DFT results

r²SCAN predicts that a Zn atom (neighbours O at 1.78, 1.79 and 2.34 Å; nearest metal In at 2.96 Å; 2.69 Å from the defect) at an O vacancy (charge +1; the missing O was bonded to 2 In and 1 Zn; nearest metals In at 2.0 Å, In at 2.5 Å, Zn at 2.7 Å, Ga at 3.3 Å and In at 3.6 Å) in a-InGaZnO4 at a low density of 4.75 g/cm³ (remark: not checked against measurements; a learned potential made the glass; the isotropic part lacks core polarization; this form is never the stable one in HSE06) has an isotropic ⁶⁷Zn hyperfine coupling of -31.3 MHz, a principal ⁶⁷Zn hyperfine value (smallest in size) of -25.8 MHz, a principal ⁶⁷Zn hyperfine value (middle in size) of -29.5 MHz and a principal ⁶⁷Zn hyperfine value (largest in size) of -38.6 MHz.